DFT results

Formula, Space group, System, Method, Remark, Result
ScAlO3, R32, -, r2SCAN, -, formation energy from the elements -3.49 eV per atom
CuSiSb₂, "P4/mmm, tetragonal", external pressure of 6 GPa, PBEsol, doubtful, Fermi-surface average of vF 10.30 10⁵ m/s
Li₄NiPdAs₄ (lithium nickel palladium arsenide), "C2/m, monoclinic", biaxially strained by +1% in the (001) plane, PBEsol, -, atomic volume 17.3 Å^3/atom
Fe₆GaSn intermetallic, "P-6m2, hexagonal", FM, SCAN, doubtful: it includes the strain energy of another functional's geometry, formation energy from the elements -0.04 eV per atom